Formula & System & Theory & Remark & Thermodynamic threshold (T = 0 K) [eV] \\
\hline
dissociative electron capture by gaseous MnI(CO)$_4$ to form the MnI(CO)$_3$⁻ anion and neutral CO & - & r2SCAN-D4//ωB97X-D3(BJ) & not checked against measurements; the double hybrid and the other functionals disagree & -1.07 \\
the gas-phase dissociative ionization e⁻ + SnClBr → SnBr⁺ + Cl + 2 e⁻ & - & B2GP-PLYP-D3(BJ)//ωB97X-D3(BJ) & not checked against measurements & 10.91 \\
gas-phase electron-impact dissociative ionization CF$_3$OO + e⁻ → O$_2$⁺ + CF$_3$ + 2e⁻ & parent molecule: trifluoromethylperoxyl radical & B2GP-PLYP-D3(BJ)//ωB97X-D3(BJ) & not checked against measurements & 13.62 \\
e + FeOF → F + FeO+ + 2e (dissociative ionization, gas phase) & - & B2GP-PLYP-D3(BJ)//ωB97X-D3(BJ) & not checked against measurements; a ground state's spin is unsure & 13.54 \\
the gas-phase dissociative ionization e⁻ + HfEt(NMe2) → HfEt⁺ (rearranged) + NMe2 + 2 e⁻ & - & CCSD(T)//ωB97X-D3(BJ) & not checked against measurements; the spin-orbit correction may lower a closed shell slightly too much & 10.51 \\
gas-phase electron-impact dissociative ionization WO$_2$(OH)$_2$ + e⁻ → OH⁺ + WO$_2$(OH) + 2e⁻ & - & PBE0-D3(BJ)//ωB97X-D3(BJ) & not checked against measurements & 18.01 \\
the gas-phase dissociative electron attachment e⁻ + TiF4 → TiF3⁻ + F & - & ωB97M-V//ωB97X-D3(BJ) & not checked against measurements & 4.51 \\
the gas-phase dissociative ionization e⁻ + HfEt(NMe2) → HfEt + NMe2⁺ + 2 e⁻ & - & ωB97M-V//ωB97X-D3(BJ) & not checked against measurements; the spin-orbit correction may lower a closed shell slightly too much; a ground state's spin is unsure; the ion is taken intact, though it has a lower isomer & 12.76 \\
gas-phase dissociative ionization e⁻ + SiMe2(OSiMe3)2 → (CH3)3SiOSi(CH3)OSi(CH3)3 + CH3⁺ + 2 e⁻ & parent molecule: octamethyltrisiloxane & r2SCAN-D4//ωB97X-D3(BJ) & not checked against measurements & 13.89 \\
dissociative attachment process e + ReO$_2$F → F⁻ + ReO$_2$ in the gas phase & - & PBE0-D3(BJ)//ωB97X-D3(BJ) & not checked against measurements & 2.62 \\
dissociative electron ionisation of an isolated GeOCl$_2$ molecule giving neutral GeCl$_2$, O⁺ and 2 outgoing electrons & - & PBE0-D3(BJ)//ωB97X-D3(BJ) & not checked against measurements & 17.01 \\
electron-induced dipolar dissociation of gaseous TeO(OH) into O⁻ and Te(OH)⁺ & - & ωB97M-V//ωB97X-D3(BJ) & not checked against measurements & 10.84 \\
the gas-phase ion-pair formation e⁻ + dmap → (CH3)2NCH2CHCH3⁺ (rearranged) + O⁻ + e⁻ & parent molecule: 1-dimethylamino-2-propoxyl radical & PBE0-D3(BJ)//ωB97X-D3(BJ) & not checked against measurements & 7.56 \\
electron-impact cracking of ScCl$_2$(SH) gas to ScCl$_2$⁺ + SH + 2e⁻ & - & PBE0-D3(BJ)//ωB97X-D3(BJ) & not checked against measurements & 11.01 \\
gas-phase dissociative ionization e⁻ + Zr(NMe2)(OH) → Zr(OH) + NMe2⁺ + 2 e⁻ & - & CCSD(T)//ωB97X-D3(BJ) & not checked against measurements; a ground state's spin is unsure; the ion is taken intact, though it has a lower isomer & 12.68 \\
gas-phase ion-pair formation e⁻ + PH2(tBu) → PH2⁻ + tBu⁺ + e⁻ & - & CCSD(T)//ωB97X-D3(BJ) & not checked against measurements & 8.40 \\
gas-phase electron-impact dissociative ionization Ir(CO)(NH$_3$) + e⁻ → CO⁺ + Ir(NH$_3$) + 2e⁻ & - & CCSD(T)//ωB97X-D3(BJ) & not checked against measurements & 17.43 \\
gas-phase dissociative electron attachment e⁻ + GaH2(OtBu) → GaH2 + OtBu⁻ & - & B2GP-PLYP-D3(BJ)//ωB97X-D3(BJ) & not checked against measurements & 2.36 \\
the gas-phase ion-pair formation e⁻ + SnH2(OMe)2 → SnH2(OMe)⁻ + OCH3⁺ (rearranged) + e⁻ & - & ωB97M-V//ωB97X-D3(BJ) & not checked against measurements & 8.28 \\
dissociative electron ionisation of an isolated SeO$_2$F molecule giving neutral SeO$_2$, F⁺ and 2 outgoing electrons & - & CCSD(T)//ωB97X-D3(BJ) & not checked against measurements & 19.01 \\
the gas-phase dissociative ionization e⁻ + SnH3(OiPr) → SnH3⁺ + OiPr + 2 e⁻ & - & ωB97M-V//ωB97X-D3(BJ) & not checked against measurements & 10.86 \\
gas-phase ion-pair formation e⁻ + TiCp(NH2) → Ti(NH2)⁺ + Cp⁻ + e⁻ & - & r2SCAN-D4//ωB97X-D3(BJ) & not checked against measurements & 8.95 \\
the gas-phase dissociative ionization e⁻ + SiCpF2 → SiCpF + F⁺ + 2 e⁻ & - & r2SCAN-D4//ωB97X-D3(BJ) & not checked against measurements & 22.04 \\
gas-phase dissociative ionization e⁻ + AlCl2(NMe3) → AlCl(NMe3)⁺ + Cl + 2 e⁻ & - & r2SCAN-D4//ωB97X-D3(BJ) & not checked against measurements & 10.69 \\
the gas-phase dissociative electron attachment e⁻ + dmbd → CH3C(CH2)C(CH)CH3⁻ + H & parent molecule: 2,3-dimethyl-1,3-butadiene & CCSD(T)//ωB97X-D3(BJ) & not checked against measurements & 3.69 \\
gas-phase dissociative electron attachment e⁻ + TaCl5(thf) → TaCl4(thf)⁻ + Cl & thf: tetrahydrofuran & r2SCAN-D4//ωB97X-D3(BJ) & not checked against measurements & 2.61 \\
dissociative attachment process e + SOF$_4$ → F⁻ + SOF$_3$ in the gas phase & - & ωB97M-V//ωB97X-D3(BJ) & not checked against measurements & 0.35 \\
dissociative attachment process e + MoFCl → Cl⁻ + MoF in the gas phase & - & PBE0-D3(BJ)//ωB97X-D3(BJ) & not checked against measurements & 0.52 \\
gas-phase ion-pair formation e⁻ + AlCpH → AlH⁺ + Cp⁻ + e⁻ & - & B2GP-PLYP-D3(BJ)//ωB97X-D3(BJ) & not checked against measurements & 8.42 \\
gas-phase dissociative electron attachment e⁻ + SiMe3I → SiMe2I + CH3⁻ & - & ωB97M-V//ωB97X-D3(BJ) & not checked against measurements & 3.90 \\
the gas-phase ion-pair formation e⁻ + GeCl2(OtBu) → GeCl(OtBu)⁺ + Cl⁻ + e⁻ & - & B2GP-PLYP-D3(BJ)//ωB97X-D3(BJ) & not checked against measurements & 7.53 \\
gas-phase negative ion formation via e⁻ + MoSF → MoS⁻ + F & - & ωB97M-V//ωB97X-D3(BJ) & not checked against measurements & 4.10 \\